First-principles data

compound & symmetry & case & method & remark & result \\
\hline
hexagonal GaN & - & pair made of gallium-site scandium and a nitrogen self-interstitial, charge +1, Cs symmetry, local vibrational mode: the 2nd highest of 2, in a phonon gap & r2SCAN & its lab check passed, but had no case like this & isotope shift of the harmonic wavenumber (¹⁵N in place of ¹⁴N at the defect's N) -4.5 cm-1; isotope shift of the harmonic wavenumber (¹⁵N in place of ¹⁴N at an N 1.26 Å from the defect's N) -4.5 cm-1 \\
2H-WSe$_2$ & - & pair made of tungsten-site molybdenum and hydrogen at an interstitial site, 2H polytype, at the measured lattice, charge 0, C2v symmetry, local vibrational mode: the highest of 3 & r2SCAN & - & isotope shift of the harmonic wavenumber (D in place of the defect's H) -386.0 cm-1; harmonic H/D wavenumber ratio (D in place of the defect's H) 1.410 \\
rhombohedral LaAlO$_3$ & - & pair made of aluminum-site magnesium and hydrogen at an interstitial site, charge 0, C1 symmetry, local vibrational mode: the 2nd highest of 4, a bend or wag of H across its bond to O & r2SCAN & may depend on the cell's size and k-points & isotope shift of the harmonic wavenumber (D in place of the defect's H) -354.3 cm-1; harmonic H/D wavenumber ratio (D in place of the defect's H) 1.377 \\
monoclinic HfO2 & P21/c & Si on Hf's site next to W on Hf's site, charge 0, C1 symmetry, local vibrational mode: the highest of 2, mainly a stretch of O-Si & r2SCAN & its lab check passed, but had no case like this & isotope shift of the harmonic wavenumber (³⁰Si in place of ²⁸Si at the defect's Si) -5.1 cm-1; isotope shift of the harmonic wavenumber (¹⁸O in place of ¹⁶O at an O 1.65 Å from the defect's Si) -38.6 cm-1 \\
4H-SiC & - & pair made of silicon-site magnesium and silicon-site titanium, 4H polytype, charge 0, C1 symmetry, local vibrational mode: the 2nd highest of 4, mostly of atoms other than the defect's Mg, in a phonon gap & r2SCAN & its lab check passed, but had no case like this; the ground state's spin is unsure & isotope shift of the harmonic wavenumber (²⁶Mg in place of ²⁴Mg at the defect's Mg) -0.6 cm-1; isotope shift of the harmonic wavenumber (¹³C in place of ¹²C at a C 2.12 Å from the defect's Mg) -13.4 cm-1 \\
wurtzite ZnO & - & pair made of zinc-site sodium and oxygen-site sulfur, charge +1, C1 symmetry, local vibrational mode: the highest of 3 found about its light atoms, mainly a stretch of O-S & r2SCAN & its lab check passed, but had no case like this & isotope shift of the harmonic wavenumber (³⁴S in place of ³²S at the defect's S) -5.2 cm-1; isotope shift of the harmonic wavenumber (¹⁸O in place of ¹⁶O at an O 1.72 Å from the defect's S) -22.8 cm-1 \\
cubic CaF$_2$ & - & hydrogen at an interstitial site, charge -1, Oh symmetry, local vibrational mode: the only one, 3-fold degenerate & r2SCAN & - & isotope shift of the harmonic wavenumber (D in place of the defect's H) -262.1 cm-1; harmonic H/D wavenumber ratio (D in place of the defect's H) 1.376 \\
zinc-blende ZnSe & F-43m & pair made of selenium-site chlorine and zinc-site lithium, charge 0, C3v symmetry, local vibrational mode: the highest of 2, 2-fold degenerate & r2SCAN & - & isotope shift of the harmonic wavenumber (⁶Li in place of ⁷Li at the defect's Li) 27.9 cm-1 \\
zinc-blende Si$_{0.5}$Ge$_{0.5}$ & - & pair made of a missing germanium atom and oxygen at an interstitial site, an ordered alloy, charge 0, C2v symmetry, local vibrational mode: the 3rd highest of 5, mostly of atoms other than the defect's O & r2SCAN & - & isotope shift of the harmonic wavenumber (¹⁸O in place of ¹⁶O at the defect's O) -0.8 cm-1 \\
c-BAs & - & pair made of arsenic-site carbon and hydrogen at an interstitial site, charge 0, C3v symmetry, local vibrational mode: the 2nd highest of 9, shared by the defect's H and C, 2-fold degenerate & r2SCAN & - & isotope shift of the harmonic wavenumber (¹³C in place of ¹²C at the defect's C) -8.0 cm-1 \\
wurtzite AlN & P63mc & Ge on Al's site next to interstitial H, charge 0, Cs symmetry, local vibrational mode: the 3rd highest of 3 & r2SCAN & - & isotope shift of the harmonic wavenumber (D in place of the defect's H) -369.5 cm-1; harmonic H/D wavenumber ratio (D in place of the defect's H) 1.368 \\
tungstenite (WS$_2$) & P6$_3$/mmc & pair made of tungsten-site molybdenum and hydrogen at an interstitial site, 2H polytype, at the measured lattice, charge -1, Cs symmetry, local vibrational mode: the highest of 4, mainly a stretch of S-H & r2SCAN & rough, as the stretch pulls hard on its neighbours & isotope shift of the harmonic wavenumber (D in place of the defect's H) -486.9 cm-1; harmonic H/D wavenumber ratio (D in place of the defect's H) 1.399; isotope shift of the harmonic wavenumber (³⁴S in place of ³²S at an S 1.45 Å from the defect's H) -1.0 cm-1 \\
cubic Y$_2$O$_3$ & - & pair made of yttrium-site silicon and an oxygen self-interstitial, charge +1, C1 symmetry, local vibrational mode: the highest of 5, mainly a stretch of O-O & r2SCAN & its lab check passed, but had no case like this & isotope shift of the harmonic wavenumber (³⁰Si in place of ²⁸Si at the defect's Si) -2.4 cm-1; isotope shift of the harmonic wavenumber (¹⁸O in place of ¹⁶O at the defect's O) -24.7 cm-1; isotope shift of the harmonic wavenumber (¹⁸O in place of ¹⁶O at an O 1.47 Å from the defect's O) -18.2 cm-1 \\
alpha-Al$_2$O$_3$ & R-3c & pair made of aluminum-site silicon and an oxygen self-interstitial, charge -1, C1 symmetry, local vibrational mode: the highest of 2 & r2SCAN & its lab check passed, but had no case like this & isotope shift of the harmonic wavenumber (³⁰Si in place of ²⁸Si at the defect's Si) -2.8 cm-1; isotope shift of the harmonic wavenumber (¹⁸O in place of ¹⁶O at the defect's O) -10.5 cm-1; isotope shift of the harmonic wavenumber (¹⁸O in place of ¹⁶O at an O 1.70 Å from the defect's Si) -18.0 cm-1 \\
C & Fd-3m & pair made of a carbon self-interstitial and a carbon self-interstitial, charge 0, C1 symmetry, local vibrational mode: the 2nd highest of 5 found about its light atoms & r2SCAN & the defect has a further local mode, which wasn't calculated & isotope shift of the harmonic wavenumber (¹³C in place of ¹²C at both of the defect's C) -35.6 cm-1 \\
zinc-blende GaP & F-43m & N on P's site next to S on P's site, charge +1, Cs symmetry, local vibrational mode: the 2nd highest of 3 & r2SCAN & - & isotope shift of the harmonic wavenumber (¹⁵N in place of ¹⁴N at the defect's N) -14.5 cm-1 \\